{"compound": "F-terminated amorphous HfO2 (6.7 F nm⁻²)", "system": "C atom (bonded to 3 H and O) of intact adsorbed MeOH, θ = 0.84 nm⁻²", "method": "PBEsol ΔSCF on r²SCAN+rVV10 geometries", "remark": "its lab check passed, but had no case like this; one small patch, and a learned potential made the glass; the surface is metastable, as it has a lower form; a bond of the surface opens", "C 1s core-level binding energy (CLBE, from the surface's pre-adsorption vacuum level, aligned to one measured peak) [eV]": 292.57}
{"compound": "amorphous In-Ga-Zn oxide (In:Ga:Zn = 1:3:2)", "system": "O atom (of a hydroxyl; neighbours Zn at 2.01 Å (which has 4 O), In at 2.21 Å (5 O), Zn at 2.23 Å (4 O); H at 0.971 Å; 0.97 Å from the defect) at interstitial H (charge +1; as a hydroxyl; nearest metals Zn at 2.4 Å, In at 2.5 Å, Zn at 2.6 Å, Ga at 2.8 Å and Zn at 3.5 Å), 1 eV broadening, energy scale calibrated to ZnO's measured peak", "method": "r²SCAN with a full core hole", "remark": "such values missed their lab check; a learned potential made the glass", "rising-edge energy at 0.25 Mb in the O K-edge absorption spectrum [eV]": 533.45, "spectral centroid E_c of the oxygen K-edge absorption in the range 528 to 548 eV [eV]": 539.32, "1st peak energy in O K-XANES (of 2 peaks) [eV]": 536.2, "O K-edge absorption peak energy (2nd of 2 peaks) [eV]": 542.2}
{"compound": "amorphous ZrO2 on amorphous Al2O3", "system": "O atom (bonded to 3 Al at 1.80 to 1.95 Å and 1 Zr at 2.49 Å; 2.2 Å from the defect's centre; 1.8 Å into the amorphous Al2O3 from the interface) at an O vacancy (charge 0; 3.0 Å into the amorphous Al2O3 from the interface) in a stack", "method": "PBEsol ΔSCF on HSE06 geometries", "remark": "atoms' shifts narrowly missed their lab check; one small model of the interface", "defect-induced shift in the O 1s binding energy of the same atom [eV]": 0.04, "contribution of initial-state effects to the oxygen 1s XPS shift compared with the same atom without the defect [eV]": 0.33, "final-state (screening) contribution to the O 1s binding energy shift relative to the same atom in the defect-free structure [eV]": -0.29}
{"compound": "hexagonal lanthanum sesquioxide", "space_group": "P-3m1", "system": "vacancy on the La sublattice next to O-site F, charge -3, spin 1/2, on the O site with 4 La at a mean 2.39 Å, about Cs symmetry, nucleus: La with 7 O at 2.37 to 2.80 Å, 3.86 Å from the atom with the most spin", "method": "HSE", "remark": "hardly checked against measurements for such a metal; the orbital term is left out, and may be large; the isotropic part lacks core polarization", "isotropic hyperfine constant a_iso of ¹³⁹La [MHz]": -10.6, "anisotropic ¹³⁹La hyperfine coupling constant b (A∥ = a + 2b) [MHz]": 4.09}
{"compound": "a-Ga-Zn-O (cation ratio Ga:Zn = 1:5)", "system": "O atom (neighbours Ga at 1.87 Å (which has 4 O), Zn at 1.96 Å (4 O), Zn at 2.02 Å (3 O), Zn at 2.26 Å (4 O); 2.62 Å from the defect) at an O vacancy (charge 0; the missing O was bonded to 1 Ga and 2 Zn; nearest metals Ga at 1.5 Å, Zn at 1.5 Å, Zn at 1.8 Å, Ga at 3.1 Å and Zn at 3.2 Å)", "method": "HSE06 on r²SCAN geometries", "remark": "such values missed their lab check; a learned potential made the glass", "C_Q(¹⁷O) [MHz]": 3.34, "EFG asymmetry parameter η": 0.23}
{"compound": "tellurium-for-sulfur substitution paired with a neighbouring sulfur vacancy within the same sulfur sublayer of free-standing 1L 2H-MoS2", "method": "r²SCAN+rVV10", "remark": "such values missed their lab check", "acceptor ionization energy (0/-1) [eV]": 1.53, "(0/-1) charge transition level below the CBM [eV]": 0.24, "ε(0/-1) vs. vacuum [eV]": -4.63}
{"compound": "zinc-blende SiGe", "system": "Si-site Sb next to Ge-site P, an ordered alloy, charge +1, spin 1/2, about C3v symmetry, nucleus: Si with 4 Ge at 2.40 Å, 5.83 Å from the atom with the most spin, mean of 3 alike", "method": "DD-PBE0 on HSE06 geometries", "net unpaired spin inside the atomic Voronoi polyhedron [electrons]": 0.014}
{"compound": "theta-Al2O3", "space_group": "C2/m", "system": "Mg on Al's site next to a vacancy of O, charge 0, spin 1/2, on the O site with 3 Al at a mean 1.83 Å and the Al site with 6 O at a mean 1.93 Å, about C1 symmetry, nucleus: O with 3 Al at 1.74 to 1.89 Å, 1.74 Å from the atom with the most spin, the lower in isotropic coupling's size of 2 such", "method": "DD-PBE0 on HSE06 geometries", "remark": "this charge is never the stable one", "a_iso(¹⁷O) [MHz]": -31.7, "anisotropic part b of the ¹⁷O hyperfine interaction (A∥ = a_iso + 2b) [MHz]": -6.18, "¹⁷O quadrupole coupling constant [MHz]": 4.07, "net unpaired spin inside the atomic Voronoi polyhedron [electrons]": 0.038}
{"compound": "In-Ga-Zn oxide (amorphous, 1:2:1 metal atomic ratio)", "system": "O atom (bonded to 1 In, 1 Ga and 2 Zn; 3.86 Å from the defect) at interstitial H (charge +1; as a hydroxyl; nearest metals Ga at 2.5 Å, Ga at 2.5 Å, Zn at 2.9 Å, In at 3.0 Å and In at 4.0 Å)", "method": "LAK on r²SCAN geometries", "remark": "such values missed their lab check; a learned potential made the glass; includes a lasting rearrangement of the glass; the sign means little, as η is near 1", "C_Q(¹⁷O) [MHz]": -3.35}
{"compound": "the reaction N2H4* → NH2NH* + H* on Mo(110) precovered with 1.7 C6H6 per nm²", "system": "1.75 nm² cell", "method": "optB88-vdW//rev-vdW-DF2", "remark": "the same calculation in rev-vdW-DF2 missed its lab check on clean surfaces' barriers", "transition-state energy relative to the adsorbed reactant [eV]": 0.54, "reverse barrier referenced to the products adsorbed separately [eV]": 1.85}
{"compound": "the aqueous conversion of [Bi(C4H5O6)(H2O)7]²⁺ (square antiprismatic, singlet, ligand bound by 1 carboxyl O, protonated at alcohol O ×2 and carboxyl O) to [Bi(C4H5O6)(H2O)5]²⁺ (pentagonal bipyramidal, singlet, ligand bound by 1 alcohol OH and 1 carboxyl O, protonated at alcohol O, carboxyl O and coordinated alcohol O)", "system": "balanced by liquid water; ligand, in any protonation state: L-tartrate", "method": "ωB97M-V/SMD//B3LYP-D4 with no outer waters", "remark": "not checked against measurements", "standard ΔG at 25 °C [kJ/mol]": 8.2}
{"compound": "subsurface C_i at the Ni-terminated δ-Ni2Si(100) surface", "system": "cell axes with b < a < c, 1.9 C/nm², most stable site 2.15–4.3 Å below the surface", "method": "rev-vdW-DF2", "lowest of the three vibrational frequencies of C (host atoms fixed) [cm-1]": 479, "intermediate frequency among the three frozen-host vibrational modes of the carbon atom [cm-1]": 644, "highest of the three vibrational frequencies of C (host atoms fixed) [cm-1]": 778}
{"compound": "m-zirconium(IV) oxide", "system": "Zr-site Ge next to Zr-site Ge, ground-state configuration in each charge state", "method": "DD-r²SCAN", "remark": "not checked against measurements", "relaxation volume in charge state 0 [Å³]": -3.9, "dE_f/dε for biaxial strain in the (001) plane, tension positive, q = 0 [meV/%]": 361, "strain derivative of the defect formation energy under uniaxial tension along [100], charge state 0 [meV/%]": 45}
{"compound": "second transition state in the aqueous oxidation of the Si-Si bond of SiH2-Si on an edge of a ten-atom cage cut from silicon and capped with H, as on a (100) face (a cluster model of silicon) by ClO⁻", "system": "3 further explicit waters, etchant at 1 mol/L, multistep oxidation; at this point: Si-O forms, Si-Si breaks and O-Cl breaks", "method": "ωB97M-V/SMD//B3LYP-D4", "WBI(Si–Si_leaving)": 0.77, "central Si atomic charge (IAO) [e]": 0.57, "partial charge on the leaving silicon from intrinsic atomic orbital analysis [e]": 0.00}
{"compound": "amorphous In-Ga-Zn oxide (In:Ga:Zn = 4:1:1)", "system": "O atom (neighbours In at 2.03 Å (which has 5 O), In at 2.12 Å (5 O), In at 2.17 Å (5 O); 2.7 Å from the defect) at an O vacancy (charge 0; the missing O was bonded to 3 In; nearest metals In at 1.7 Å, In at 2.1 Å, In at 2.5 Å, In at 3.1 Å and In at 3.1 Å)", "method": "LAK on r²SCAN geometries", "remark": "such values missed their lab check; a learned potential made the glass; it may ionize in a larger cell", "C_Q(¹⁷O) [MHz]": 4.69, "EFG asymmetry parameter η": 0.49}
{"compound": "CuAu-ordered GaAlAs2", "system": "interstitial Mn, ordered alloy", "method": "HSE", "remark": "a lower state may be missing; this method missed its lab check on levels", "E_ZPL (hole capture, initial charge +1) [eV]": 1.24, "relaxation energy E_rel (hole capture, initial charge +1) [eV]": 0.66, "average phonon energy for hole capture in charge state +1 [meV]": 23, "Huang–Rhys factor S (lower bound, hole capture, q = +1)": 29.2, "classical hole capture barrier (q = +1) [eV]": 0.13, "photoluminescence peak energy for radiative recombination of a valence-band hole with the defect in charge state +1 [eV]": 0.58}
{"compound": "Mo atom dissolved interstitially in amorphous MgSiO3", "system": "net charge +1, mean of the cells", "method": "r²SCAN+rVV10 on r²SCAN geometries", "remark": "not checked against measurements; a learned potential made the glass; an electronic state is unsure", "diffusion barrier for 10 Å of travel starting at the global-minimum site [eV]": 2.81}
{"compound": "a-Ga-Zn-O (cation ratio Ga:Zn = 1:1)", "system": "O atom (bonded to 1 Ga and 2 Zn; 3.02 Å from the defect) at an O vacancy holding one H (charge +1; as H on metal; the missing O was bonded to 2 Ga and 1 Zn; nearest metals Ga at 1.8 Å, Zn at 2.0 Å, Ga at 2.8 Å, Ga at 3.5 Å and Ga at 3.6 Å)", "method": "LAK on r²SCAN geometries", "remark": "such values missed their lab check; a learned potential made the glass; the sign means little, as η is near 1", "C_Q(¹⁷O) [MHz]": 4.66}
{"compound": "surface reaction CH3OH* → CH2OH* + H* over Rh(211) in the presence of 1.7 adsorbed acac groups per nm²", "system": "1.78 nm² cell, acac: acetylacetonate", "method": "harmonic transition-state theory on optB88-vdW//rev-vdW-DF2", "remark": "the same calculation in rev-vdW-DF2 missed its lab check on clean surfaces' barriers; the barrier may be too high, as the path starts above the reactants' lowest state; any barrier to entering the layer is left out", "base-10 logarithm of the reaction probability per incident gas molecule at 300 °C, if not blocked by the layer": -0.5}
{"compound": "an intermediate of the gas-phase ligand exchange TiBr4 + Ga(CH3)3 → Ti(CH3)Br3 + Ga(CH3)2Br", "system": "singlet, with both the old and the new bonds", "method": "PW6B95-D3(BJ)//ωB97X-D3(BJ)", "remark": "not checked against measurements", "relative enthalpy at 298 K (vs. separated reactants) [kJ/mol]": -8.8}
{"compound": "hafnon (hafnium(IV) silicate)", "system": "vacancy on the Si sublattice, charge +2, spin 2, about Cs symmetry, nucleus: O with 1 Si at 1.86 Å and 2 Hf at 2.28 to 2.30 Å, 4.56 Å from the atom with the most spin, mean of 2 alike", "method": "HSE", "remark": "a lower, rearranged state exists; the state is in doubt", "site-projected net spin of p character (PAW sphere) [electrons]": 0.686}
{"compound": "amorphous SiO2 surface with 1.4 free OH/nm²", "system": "etch step (*O)2SiF2 + Cl2(g) → (*O)SiClF2 + *OCl (Cl2 breaking the Si-O back bond; once the site has reacted with 1 HF), at the Si atom initially bonded to two F (1.58, 1.58 Å) and two O (1.59, 1.61 Å), 1.61 Å bond cleaved, 1.45 nm² surface cell", "method": "r²SCAN+rVV10", "remark": "one patch of a glass that a learned potential made; one site of one small amorphous model; the surface is metastable, as it has a lower form", "zero-point contribution to the adsorption energy of the reactant [eV]": 0.02}
{"compound": "dissociation of adsorbed Si3H8 into SiH3SiH2SiH2* and H* on Si-terminated MoSi2(112) (tetragonal phase) bearing 4.0 N(CH3)2 per nm²", "system": "1.24 nm² of surface per periodic cell", "method": "harmonic transition-state theory on rev-vdW-DF2", "remark": "this method missed its lab check on clean surfaces' barriers", "log10 of the forward rate constant in s⁻¹ at 200 °C": 3.9, "log10 of the forward rate constant in s⁻¹ at 300 °C": 5.3, "log10 of the forward rate constant in s⁻¹ at 400 °C": 6.3, "300 °C reverse rate constant per site at unit coverages, log10(k/s⁻¹)": 2.5, "base-10 logarithm of the reaction probability per incident gas molecule at 300 °C, if not blocked by the layer": -8.0}
{"compound": "zinc-blende ZnSe", "space_group": "F-43m", "system": "selenium divacancy, charge +2, atom: Zn with 3 Se at 2.36 to 2.38 Å, 3.1 Å from the defect", "method": "r²SCAN ΔSCF", "remark": "such values missed their lab check, which had only other elements", "Zn 2p core-level shift relative to the perfect crystal [eV]": 1.20, "initial-state term of ΔE_B(Zn 2p) (defective minus perfect crystal) [eV]": 1.16, "final-state term of the Zn 2p CLS (referenced to the defect-free bulk) [eV]": 0.04}
{"compound": "one Ar atom on free-standing monolayer 1H-MoS2 with a vacancy of one Mo and three of its S neighbours (cut from the upper face)", "system": "permeation TS", "method": "HSE06-D3(BJ) on r²SCAN+rVV10 geometries", "remark": "the defect has reconstructed, with an atom moved to another site", "largest counter-aligned local moment, magnitude within its PAW sphere [μ_B]": 0.74, "m_max in the PAW sphere [μ_B]": 0.74, "calculated band gap at Γ for a periodic sheet of 77 atoms [eV]": 1.29}
{"compound": "Pca2₁ Hf0.5Zr0.5O2 with 12.5% Sc on cation sites, compensated by vacancies on 3.12% of O sites", "system": "biaxially strained (+2%) (111) film, single Hf14Zr14Sc4O62 SQS, coherent polarization reversal through the tetragonal structure", "method": "r²SCAN+rVV10", "remark": "the polar phase is strongly distorted", "mean anion–cation relative displacement [Å]": 0.391, "effective charge of an anion over its travel [e]": -1.95}
{"compound": "vanadium aluminium carbide", "space_group": "P63/mmc", "system": "Re diffusing by the vacancy mechanism, Al-site substitutional–vacancy pair, vacancy also on the Al site", "method": "PBEsol on r²SCAN geometries", "remark": "the same calculation in r2SCAN missed its lab check; diffusion in real samples may be far faster", "activation energy for diffusion including the vacancy formation energy relative to bulk aluminum [eV]": 4.39}
{"compound": "Ta2N", "space_group": "P-3m1", "system": "free-standing 1.24 nm thick (10-10) film, 14 atomic layers, both faces Ta-terminated and cut 0.89 Å above the next Ta layer, 300 K, current along [0001]", "method": "RPBE on rescaled r²SCAN geometries", "remark": "not checked against measurements; functionals differ widely on its moments", "Sharvin conductance per width G_Sh/W at a Fermi-level offset of -0.2 eV [G₀/nm]": 9.56, "Sharvin conductance per width G_Sh/W at a Fermi-level offset of -0.1 eV [G₀/nm]": 10.3, "Sharvin conductance per width G_Sh/W at a Fermi-level offset of +0.1 eV [G₀/nm]": 10.9, "Sharvin conductance per width G_Sh/W at a Fermi-level offset of +0.2 eV [G₀/nm]": 9.94}
{"compound": "In-Ga-Zn oxide (amorphous, 2:3:1 metal atomic ratio)", "system": "Zn atom (bonded to 3 O; to 4 O without the defect; 1.77 Å from the defect) at an O vacancy (charge 0; the missing O was bonded to 1 In, 1 Ga and 2 Zn; nearest metals Ga at 1.3 Å, Zn at 1.8 Å, Zn at 1.9 Å, In at 2.4 Å and In at 3.3 Å)", "method": "r²SCAN", "remark": "such values missed their lab check; a learned potential made the glass", "nuclear quadrupole coupling constant C_Q of ⁶⁷Zn [MHz]": 11.8, "EFG asymmetry parameter η": 0.60}
{"compound": "gas-phase ligand exchange Ta((CH3)3CN)(N(CH3)2)3 + SiH2Cl2 → TaH((CH3)3CN)(N(CH3)2)2 + SiHCl2N(CH3)2", "method": "ωB97M-V//ωB97X-D3(BJ)", "remark": "not checked against measurements", "enthalpy of reaction at 298 K [kJ/mol]": 10.8, "Gibbs free energy of reaction at 100 °C and 1 bar [kJ/mol]": -2.1, "Gibbs free energy of reaction at 200 °C and 1 bar [kJ/mol]": -5.5, "Gibbs free energy of reaction at 300 °C and 1 bar [kJ/mol]": -9.0, "Gibbs free energy of reaction at 400 °C and 1 bar [kJ/mol]": -12.4}
{"compound": "bixbyite In2O3", "space_group": "Ia-3", "system": "C on O's site next to Ga on In's site, charge +2, C1 symmetry, atom: the defect's C, with 2 O and 1 Ga as neighbours", "method": "r²SCAN", "ω_E (stiffest axis, all other atoms clamped) [cm-1]": 1199, "second-highest vibrational wavenumber from the single-atom partial Hessian (all other atoms frozen) [cm-1]": 1161, "Einstein wavenumber along the softest principal axis (all other atoms fixed) [cm-1]": 449}
{"compound": "SiHF2(ads) → SiF2(ads) + H(ads) on clean Si-terminated ZrSi2(021), axes c < a < b", "method": "harmonic transition-state theory on RPBE//rev-vdW-DF2", "log10 of the forward rate constant in s⁻¹ at 200 °C": 5.9, "log10 of the forward rate constant in s⁻¹ at 300 °C": 7.1, "log10 of the forward rate constant in s⁻¹ at 400 °C": 8.0, "300 °C reverse rate constant per site at unit coverages, log10(k/s⁻¹)": 3.1}